K2NaIrF6 (Fm-3m) by WC -> computed Eg 2.24 eV
HfTe (I41md) by PBEsol (remark: without LO-TO splitting) -> highest optical phonon frequency at Γ 191 cm^-1